Computed values

[PBE0@PBE] TaNbO5 (space group Cm, no. 8), +6.75% [100]/[010] shear strain: computed bandgap = 4.76 eV